[DFT-r2SCAN] amorphous In-Ga-Zn oxide (In:Ga:Zn = 1:3:6), Zn atom (bonded to 4 O; 2.65 Å from the defect) at interstitial H (charge -1; as a hydroxyl; nearest metals Zn at 2.6 Å, Zn at 2.6 Å, Zn at 2.6 Å, Ga at 2.7 Å and Zn at 2.7 Å) (remark: such values missed their lab check; a learned potential made the glass; metals trap two of the electrons, and in HSE06 such forms are almost never as stable as charge +1; includes a lasting rearrangement of the glass; the sign means little, as η is near 1): C_Q (e²qQ/h) of ⁶⁷Zn = 21.7 MHz, quadrupolar asymmetry parameter ηQ = 0.92
[DFT-HSE06] nitrogen substituting for oxygen together with added hydrogen near the amorphous Al2O3/amorphous InGa3Zn2O8 interface, at a depth of 6.3 Å in amorphous InGa3Zn2O8 from interface 1 (remark: one site in one model): total spin magnetisation in charge state 0 = 0.00 μB
[r²SCAN+rVV10] a 3-atom Mg cluster on θ-TaN(0001), with a full layer of NH in the places of the next N, unreacted with the surface (remark: this method missed its lab check; rests on an intact structure that is metastable against reacting with the surface; the program warned about an electronic state; the slab's magnetism may be an artefact; an idealized termination): energy of the heaped or upright form relative to the flat-lying form = 0.56 eV
[r²SCAN ΔSCF] amorphous In-Ga-O with In:Ga = 3:1, In atom (with a share of the trapped electrons; neighbours O at 2.11, 2.15 and 2.17 Å; nearest metal In at 2.71 Å; 2.01 Å from the defect) at an O vacancy with one H 3.7 Å away (charge -1; as H on metal; the missing O was bonded to 2 In and 1 Ga; the metals nearest to the vacant site are In at 2.0 Å, In at 2.0 Å, In at 3.4 Å, In at 3.4 Å and In at 3.5 Å) (remark: not checked against measurements; a learned potential made the glass; metals trap two of the electrons, and in HSE06 such forms are almost never as stable as charge +1; without the cell's charged background, about 0.2 eV higher per unit of positive charge): In 3d core-level shift (CLS) from the mean In binding energy in the pristine film = -0.13 eV
[RPBE//rev-vdW-DF2] the reaction Al(CH3CH(CH2)CH3)I2* → Al(CH3CH(CH2)CH3)I* + I* on Al/Cu-terminated η2-CuAl(001) (axes b < c < a) (remark: no saddle was found on the path): forward barrier on the proposed reaction coordinate, measured from the adsorbed reactant = 0.27 eV, peak energy of the proposed reaction pathway with respect to the gaseous reactant = -0.88 eV
[LAK on r²SCAN geometries] cubic ZnS (F-43m) with Ga on 6.25% of the Zn sites (1.6×10²¹ cm⁻³), periodic array of neutral dopants, at the undoped r2SCAN lattice, no spin-orbit coupling (remark: not checked against measurements): calculated mean energy of the majority-spin Ga s level in the gap above the valence band edge = 2.70 eV, calculated majority-spin Ga s in-gap band minimum relative to the VBM = 2.51 eV, calculated upper edge of the majority-spin Ga s in-gap level relative to the VBM = 2.75 eV, occupation of the majority-spin Ga s level in the band gap = 100 %, fraction on the gallium atom of the majority-spin Ga s level in the gap = 40 %
[HSE06 on r²SCAN+rVV10 geometries] a free-standing (0001) film of 4 cation layers cut from hexagonal (P-3m1) La2O3, indexed on a 3.9 × 3.9 × 6.1 Å cell, 2×2 cell, with 2 × (O added as a peroxide) on each face per 53 Å² cell (remark: this method missed its lab check; the k-mesh can miss a band edge): average bulk-referenced IP of the two surfaces = 6.13 eV
[ωB97M-V//r²SCAN+rVV10] fluorinated α-Al2O3(0001) with 10.2 F/nm², reaction Al* + F* + iPrOH(g) → Al(OiPr)* + HF(g) at a top Al atom (originally bonded to 3 F and 3 O), with surface reconstruction, 1.37 nm² surface cell (remark: not checked against measurements; the surface has many rebuilt forms, and lower ones may exist): reaction energy of the ligand uptake step = -0.74 eV
[DFT-r2SCAN] Pd2Si (space group P-62m), interstitial carbon atom (C_i), energetically preferred site, C with 2 Si and 3 Pd neighbors, CH4 as the C source, H2 released (remark: not checked against measurements): solution energy without ZPE correction = 3.85 eV, zero-point-corrected energy of solution ΔE_sol = 3.27 eV
[HSE06 on r²SCAN geometries] GaAs (space group F-43m), O on As's site at the Ga core of the perfect 60° dislocation, Burgers vector 1/2⟨110⟩, line along ⟨110⟩, glide plane (111), core structure: glide set, with a 5/7 ring and a single period, one defect per 16.0 Å of line (remark: the same calculation in r2SCAN missed its lab check in Si; includes the potential of a charged line, which depends on the cell): binding energy to the dislocation (positive = attractive) for a mid-gap Fermi level, charge state -1 at the core and +1 in the bulk = 1.51 eV, binding energy to the dislocation in charge state +1 (positive = attractive) = 1.01 eV, binding energy to the dislocation in charge state -1 (positive = attractive) = 2.10 eV
[PBE0-D3(BJ) on r²SCAN+rVV10 geometries] La2Hf2O7 (amorphous), reaction La-O + H2O → La-OH + H-O of one molecule with one La-O bond, at one 2.42 Å bond chosen for a low-lying TS, where the attacked La has 6 O neighbors and the leaving O has 1 Hf and 2 La, at 104° and 131° to the bond (remark: not checked against measurements; a learned potential made the glass; other bonds change too; the search is unsure in glasses with a metal; the energy may include a settling of the glass): energy of the molecular precursor state relative to the gas-phase molecule plus the empty glass = -1.01 eV
[HSE06 on r²SCAN+rVV10 geometries] Nd/Al co-doped SrTiO3 perovskite (6 Nd replacing Sr and 6 Al replacing Ti per 8 f.u.), single SQS, relaxed to zero stress (remark: not checked against measurements; the frozen 4f shell biases this method): energy of formation from the perovskites, 0.25 SrTiO3 + 0.75 NdAlO3 = 74.3 meV per formula unit
[HSE06 (partly with r²SCAN force constants) + T-matrix and Boltzmann transport] wurtzite AlN (space group P63mc), interstitial nickel atom (Ni_i), orientation-averaged, 1E20 defects/cm3, defect charge +1 e, 1 unpaired e⁻, free-carrier scattering not included (remark: the same calculation in r2SCAN missed its lab check on dopants that give free carriers; the defect's scattering is probably a little low; leaves out scattering by the defect's spin or reorientation): thermal conductivity (lattice part, 200 K) = 154 W/(m K), thermal conductivity (lattice part, 400 K) = 94.3 W/(m K), thermal conductivity (lattice part, 600 K) = 69.9 W/(m K)
[B3LYP-D4/C-PCM] aqueous-phase hydrolysis of the Ge-Se linkage by water in the GeH2(OH)-SeGeH3 cluster representing GeSe, adduct-free direct route in pure H₂O, 3 explicit waters in addition to the reactants (remark: this method missed its lab check): increase in Gibbs energy at 25 °C across the pair of points setting the barrier in ωB97M-V = 81.9 kJ/mol
[rev-vdW-DF2] Ag in place of one Ti atom 4.2 Å below the Si-terminated C49-TiSi2(021) surface, axes a < c < b (remark: the real surface would probably be partly covered by its own adatoms): height of the silver atom over the uppermost atoms of the pristine surface = -4.03 Å, Δr(Ag) relative to the lattice site = 0.23 Å, shortest Ag–Si distance = 2.57 Å, net Bader charge of Ag = -0.22 e, largest shift in a host atom's position = 0.15 Å
[DFT-r2SCAN] Y/Mo co-substituted HfO2 (monoclinic, P21/c) with cation fractions of 12.5% and 6.25%, respectively, stress-free, Hf26Y4Mo2O64 SQS supercell, one configuration (remark: not checked against measurements): relative energy (polar Pca2_1 phase = 0) = -42.4 meV per formula unit
[DFT-HSE06] α-quartz GeO2, fluorine–fluorine complex (F_O–F_O), most stable configuration of each charge state (remark: the pair may not be bound; energies and stresses disagree on it; its two charges lie on unlike sites or axes; not checked against measurements): pressure derivative of the (0/-2) level position above the valence-band maximum = -16 meV/GPa, pressure coefficient of the energy separation from the (0/-2) level up to the CBM = 72 meV/GPa
[transition-state theory with Eckart tunneling on ωB97M-V//ωB97X-D3(BJ)] gas-phase abstraction Ni(EtCp)2 + CH3 → Ni(cyclo[C(CH2CH2)CHCHCHCH])(EtCp) + CH4 (remark: not checked against measurements; spin-contaminated): log₁₀ of the rate coefficient in cm³ molecule⁻¹ s⁻¹ at 100 °C in the high-pressure limit = -20.6, log₁₀ of the rate coefficient in cm³ molecule⁻¹ s⁻¹ at 200 °C in the high-pressure limit = -19.3, log₁₀ of the rate coefficient in cm³ molecule⁻¹ s⁻¹ at 300 °C in the high-pressure limit = -18.4, log₁₀ of the rate coefficient in cm³ molecule⁻¹ s⁻¹ at 400 °C in the high-pressure limit = -17.7
[LAK with a full core hole on r²SCAN geometries] a-Ga2O3, O atom (neighbours Ga at 1.79 Å (which has 4 O), Ga at 1.82 Å (5 O)), pristine structure from quench run 6, 1 eV line broadening, absolute energy scale set by the measured peak of ZnO (remark: such values missed their lab check; a learned potential made the glass): O K-edge XANES onset energy at σ = 0.25 Mb = 531.82 eV, intensity-weighted mean energy of the O K-edge absorption (528–548 eV) = 538.51 eV, E_peak of the O K-edge absorption (single peak) = 536.1 eV
[PBEsol ΔSCF on r²SCAN+rVV10 geometries] monoclinic HfO2(001) after fluorination, with 7.6 F atoms/nm² in bridge sites, surface F atom (bonded to 2 Hf, and to Zr of the adsorbate; 0.1 Å above the adsorbate-free surface's top heavy atom) beside intact adsorbed ZrCl4, surface coverage 0.95 nm⁻² (remark: its lab check passed, but had no case like this; one of several forms of this termination; the surface is metastable, as it has a lower form): F 1s BE (vs. E_vac of the adsorbate-free surface, one-point calibration to experiment) = 691.10 eV
[ωB97M-V//ωB97X-D3(BJ)] gas-phase dissociation SiCl3(hfac)⁺ → SiCl2(hfac)⁺ + Cl, hfac: hexafluoroacetylacetonato (remark: not checked against measurements): 0 K dissociation energy = 0.03 eV
[r²SCAN+rVV10 on rev-vdW-DF2 geometries] unmodified rhodium (111), ordered monolayer of the phosphonic acid C18H39O3P (R-PO(OH)2 → RPO3H* + ½ H2, R = octadecyl), molecules packed at 4.6 per nm², 2 to a cell (remark: not checked against measurements): energy change per molecule on reaction of the gas with the uncoated surface (negative if energy is released) = -3.20 eV, WF of the uncoated surface = 5.25 eV
[DD-r²SCAN] zincblende InP, phosphorus–tin complex (P_In–Sn_In), most stable configuration of each charge state (remark: the pair may not be bound): V_rel (q = +2, EF = VBM) = -7.1 Å³, relaxation volume ΔV_rel of the +2 charge state, Fermi energy at the conduction band edge = 21.0 Å³, (dE_f/dε_∥)_min over orientations, (001) biaxial strain, tension positive, q = +2, EF = E_VBM = 13 meV/%, upper bound over defect orientations of the formation energy change per unit tensile biaxial strain in the (001) plane, charge +2, Fermi level at VBM = 36 meV/%, minimum ∂E_form/∂ε over orientations, uniaxial tension along [110] with lateral relaxation, charge state +2, Fermi level at Ev = -32 meV/%, max. dE_f/dε over orientations (uniaxial stress ∥ [110], tensile ε > 0, q = +2, EF = E_VBM) = 47 meV/%
[rev-vdW-DF2//r²SCAN+rVV10] 2×1-reconstructed Si(001), otherwise H-terminated, reaction SbCl3(g) → SbCl2* + Cl* (dissociative adsorption) at neighbouring atoms of two dimers in one row (bare Si and bare Si), lateral cell area of 2.36 nm² (remark: not checked against measurements): product energy referenced to the separated reactants = -2.94 eV
[r²SCAN on HSE06 geometries] 4H-SiC, carbon–magnesium complex (C_Si–Mg_Si), 4H polytype, charge 0, spin 1, on the hexagonal site of Si and the quasi-cubic site of Si, about C1 symmetry, nucleus: C with 3 C at 1.42 to 1.56 Å, part of the defect, 2.72 Å from the atom with the most spin (remark: the ground state is unsure): ∫(ρ↑ − ρ↓) dV over the atom's Voronoi cell = -0.025 electrons
[rev-vdW-DF2] CH3NC(CH)N adsorbed on Al/Cu-terminated θ-CuAl2(101) (remark: this method missed its lab check): formation energy E_f with respect to gaseous CH4, NH3 and H2 = 2.78 eV
[optB86b-vdW] bilayer of SnSSe (Se-Sn-S from the bottom) on SnSSe (S-Sn-Se from the bottom) sliding from AbC AcB to AbC BaC stacking, stacking notation starts at the bottom, capitals mark anions (remark: the same calculation in r2SCAN+rVV10 missed its lab check; sensitive to the choice of valence shells): shear domain wall width (Frenkel-Kontorova model) = 3.30 nm
[rev-vdW-DF2] atomic Cl adsorbed on Si-terminated CoSi2(111) precovered with 1.3 iPr-amd per nm², 1.49 nm² cell, iPr-amd: N,N'-diisopropylacetamidinate (remark: this method missed its lab check on clean surfaces; the clean surface's cell may differ in width): ΔE_ads relative to the clean surface (positive = weaker adsorption) = -0.17 eV
[HISS] interstitial Si near the interface of Si4O5N2 on Si(001), 4.4 Å into the amorphous Si4O5N2 from interface 1, bonded to 1 N + 1 O at charge +2, bonded to 1 H + 1 N + 1 O + 1 Si at charge 0, Fermi level at the VBM of Si, against Si (remark: one site in one model; not checked against measurements): formation energy of the +2 charge state = 3.40 eV, formation energy of the +1 charge state = 2.82 eV
[RPBE//r²SCAN+rVV10] α-cristobalite SiO2(101) with 4.9 single silanols per nm², reaction O-Zr(C5H5)(NMe2)2* + H2 → O-ZrH(C5H5)(NMe2)* + HNMe2 (co-reactant's ligand exchange; following O-H* + ZrCp(NMe2)3 → O-Zr(C5H5)(NMe2)2* + HNMe2; the grafted Zr is bonded to one O of the surface), 1.63 nm² cell (remark: r2SCAN+rVV10 missed its lab check on barriers): Ea (from the adsorbed state) = 1.26 eV, ETS relative to the separated reactants = 1.36 eV
[r²SCAN with HSE06 band edges] yttrium aluminum garnet (Y3Al5O12), calcium-on-aluminum substitution (Ca_Al), Wyckoff 16a site, 6-fold coordinated by O, mean neighbour distance 1.92 Å (remark: this method missed its lab check): maximum stable charge state = 1 e, lowest stable charge state = -1 e
[ωB97M-V/SMD//B3LYP-D4] SiH3-SiH3 silicon cluster model with its Si-Si bond oxidized by H2O2 in aqueous solution, microsolvated by 4 additional H2O, etchant at 1 M, multistep oxidative route, not the lowest identified (remark: this method missed its lab check): ΔG‡ at 25 °C (maximum rise in G from the reactants or any prior minimum) = 127.0 kJ/mol